gaseous Al2Cl6⁺, doublet, cation of: aluminium trichloride dimer by ωB97X-D3(BJ) => least positive Hirshfeld partial charge among the aluminum atoms 0.47 e, highest Hirshfeld charge on any Al atom 0.50 e, least positive Hirshfeld partial charge among the chlorine atoms -0.13 e, highest Hirshfeld charge on any Cl atom 0.11 e, lowest Hirshfeld spin population on a single Al atom 0.00, highest aluminum atomic spin population (Hirshfeld) 0.01